Computed values

amorphous ternary oxide containing indium and gallium in a mole ratio of 1 to 2, O atom (bonded to 3 Ga; 3.84 Å from the defect) at an O vacancy holding two H (charge +2; as one H on metal and a hydroxyl; the missing O was bonded to 2 Ga; nearest metals Ga at 1.8 Å, Ga at 2.0 Å, Ga at 2.7 Å, In at 3.3 Å and In at 3.5 Å) | r2SCAN meta-GGA (remark: not checked against measurements; a learned potential made the glass; without the cell's charged background, about 0.2 eV higher per unit of positive charge; with the core hole its sign may differ) | O 1s binding energy shift without final-state effects, relative to the O average in the defect-free film: 0.28 eV | ΔE_B(O 1s, initial state) with respect to the same site in the defect-free cell: 0.01 eV
short-circuited metal-ferroelectric-metal capacitor of P4mm PbTiO3(001) with RuO2-terminated SrRuO3(001) as the metal, 17 cation planes thick, ending in PbO, cubic perovskite SrRuO3 strained to fit the film, abrupt single-domain model, with Ca in place of all the outermost cations at its top interface, polarized away from the top interface | RPBE on r²SCAN+rVV10 geometries (remark: not checked against measurements; sensitive to spin; a band edge is near the Fermi level in r2SCAN+rVV10, so carriers may spill into the film) | out-of-plane internal field E_int in the film (positive if parallel to the polarization): -4.0 MV/cm
alpha-Al2O3 (R-3c), Y on Al's site next to Zr on Al's site, charge 0, spin 1/2, about C3 symmetry, nucleus: Al with 6 O at 1.84 to 2.01 Å, 3.52 Å from the atom with the most spin, mean of 3 alike | PBEsol on HSE06 geometries (remark: the isotropic part lacks core polarization) | isotropic hyperfine parameter a for ²⁷Al: 3.29 MHz | axial part b of the aluminum-27 hyperfine interaction (A∥ = A_iso + 2b): 0.55 MHz
the reaction MoCl5* + H* → MoCl4* + HCl* on Mo(321) precovered with 10.8 H per nm², 1.11 nm² cell | harmonic transition-state theory on rev-vdW-DF2 (remark: this method missed its lab check on clean surfaces' barriers; it may split as it lands; the barrier may be far too high, as the path may not begin at the reactant's lowest pose; the layer rearranges into a higher form than its reference, and a lower one may exist; the path's real top is probably higher; only an estimate, as no saddle converged; may be too fast, as any rise to the separated fragments isn't counted) | log10 of the forward rate coefficient in s⁻¹ per surface site at 200 °C, for unit coverages of the reactants: -6.5 | log10 of the forward rate coefficient in s⁻¹ per surface site at 300 °C, for unit coverages of the reactants: -2.5 | log10 of the forward rate coefficient in s⁻¹ per surface site at 400 °C, for unit coverages of the reactants: 0.3
hydroxylated α-cristobalite SiO2(101) (single silanols, 4.9 OH/nm²), gain peak (mostly the O-H stretch of OH bonded to Hf and Si) in the infrared difference spectrum (after less before, reacting groups only, field normal to the surface, 20 cm-1 line width) of the step O-HfCl3* + MeNH2 → O-HfCl2(NHMe)* + HCl (earlier: HfCl4 binds at O-H and loses Cl as HCl), 1.6 nm² cell | r²SCAN+rVV10 (remark: not checked against measurements; the product may have lower forms) | IR intensity increase ΔI per cell, as one line of the same peak height: 15 km/mol
aqueous Ge-O scission with HF2⁻ as the etching species (Ge(OH)-OGeOH cluster for GeO), 3 further explicit waters, etchant at 1 mol/L, associative path | LC-ωPBE-D3(BJ)/SMD//B3LYP-D4 (remark: this method missed its lab check) | Gibbs free energy barrier at 25 °C (largest rise from the reactants or any preceding minimum, including off-path minima): 55.2 kJ mol⁻¹ | per-bond log10 TST rate (rate in s⁻¹) for 1 M etchant at T = 25 °C: 3.1
wurtzite AlN, Hf_Al–N_i pair, charge 0, Cs symmetry | HSE06 at r²SCAN's lattice | N–N bond length at the defect: 1.472 Å
amorphous In-Ga-Zn oxide (In:Ga:Zn = 1:3:6), Ga atom (bonded to 4 O; 3.30 Å from the defect) at an O vacancy holding one H (charge -1; as H on metal; the missing O was bonded to 2 Ga and 1 Zn; nearest metals Ga at 1.7 Å, Zn at 1.9 Å, Ga at 2.5 Å, Zn at 3.2 Å and Ga at 3.3 Å) | HSE06 on r²SCAN geometries (remark: such values missed their lab check; a learned potential made the glass; it may ionize in a larger cell; metals trap two of the electrons, and in HSE06 such forms are almost never as stable as charge +1) | gallium-71 quadrupolar coupling C_Q: 10.7 MHz
Ti in place of Al at the NiAl(110)/Ta(110) (bcc) coincidence interface, one solute atom per 0.70 nm², matched at 2:3 surface cells, rotated by 0°, Ta strained by 0.1% and 0.1% | r2SCAN meta-GGA (remark: not checked against measurements; an idealized interface, with no sites tried inside the Ta) | segregation energy at the most stable site, relative to a substitutional site in bulk NiAl (negative = favorable segregation): -0.10 eV
3C-SiC (F-43m), Co on Si's site, 3C polytype, charge 0, spin 1/2, about Cs symmetry, nucleus: Co with 4 C at 1.93 to 1.94 Å, part of the defect and with the most spin | DD-PBE0 on HSE06 geometries | site spin magnetisation (Voronoi-cell integration): 1.020 electrons
the gas-phase abstraction Cu(P(CH3)3)(acac) + OH → Cu(CH3C(O)CHC(CH2)O)(P(CH3)3) + H2O, acac: acetylacetonate | ωB97X-D3(BJ) | Hirshfeld atomic charge of copper in product 1: 0.28 e | d(O–H) of the new bond in the second product: 0.96 Å | Mayer bond order between the newly bonded O and H atoms in the second product: 1.00 | q_Hirshfeld(O) in product 2: -0.33 e
the aqueous cleavage of the Ge-O bond of Ge(OH)3-OGe(OH)3 (a cluster model of GeO2) by acid hydrolysis with H3O⁺, 4 further explicit waters, etchant at 1 mol/L, associative path | ωB97M-V/C-PCM//B3LYP-D4 (remark: this method missed its lab check; probably too high, as the hydronium must stay beside the bond) | ΔG_RC relative to isolated reactants (T = 25 °C): 24.5 kJ mol⁻¹ | Gibbs free energy of the first transition state (Ge-O bond formation) relative to the separated reactants at 25 °C: 55.2 kJ mol⁻¹ | Gibbs free energy of the first intermediate (adduct) relative to the separated reactants at 25 °C: 42.4 kJ mol⁻¹ | Gibbs free energy change from the separated reactants to the second intermediate, an adduct, at 25 °C: 41.1 kJ mol⁻¹ | Gibbs energy of the third reaction intermediate (adduct) minus the summed Gibbs energies of the individual reactants at 25 °C: 52.4 kJ mol⁻¹ | ΔG(isolated reactants → Ge–O cleavage TS4) at 25 °C: 51.8 kJ mol⁻¹
gaseous AlH3(OH2), name: aquatrihydridoaluminium | binary-encounter-Bethe (BEB) theory on G0W0 levels//ωB97X-D3(BJ) (remark: not checked against measurements) | peak position of the electron-impact ionization cross section: 63 eV
wurtzite GaN, Fe_Ga–F_i pair, charge -1, spin 5/2, about Cs symmetry, nucleus: N with 3 Ga at 1.88 to 1.96 Å and 1 Fe at 2.06 Å, 2.06 Å from the atom with the most spin | HSE06 hybrid DFT | ¹⁴N principal hyperfine coupling constant (smallest in magnitude): 4.56 MHz | principal component of A(¹⁴N) with the second-largest magnitude: 5.21 MHz | ¹⁴N hyperfine A-tensor eigenvalue with the largest absolute value: 8.88 MHz | core polarisation term of the ¹⁴N isotropic HFCC: -1.45 MHz
m-HfO2, W_Hf–O_i pair, charge -1, spin 1/2, about C1 symmetry, nucleus: O with 1 W at 1.96 Å and 3 Hf at 2.18 to 2.83 Å, 1.96 Å from the atom with the most spin | HSE06 hybrid DFT | smallest-magnitude principal value of the ¹⁷O hyperfine tensor: 3.67 MHz | intermediate-magnitude principal value of the ¹⁷O hyperfine tensor: 6.43 MHz | ¹⁷O A-tensor eigenvalue of largest magnitude: -13.4 MHz | core spin-polarisation contribution to A_iso(¹⁷O): 2.31 MHz
gaseous SbOCl3, name: trichlorooxoantimony | G0W0@ωB97X-D3(BJ)//ωB97X-D3(BJ) (remark: not checked against measurements) | binding energy of occupied level 8 counted down from the HOMO, degenerate levels counted once: 26.2 eV | binding energy of occupied level 9 counted down from the HOMO, degenerate levels counted once: 27.0 eV | binding energy of occupied level 10 counted down from the HOMO, degenerate levels counted once: 28.8 eV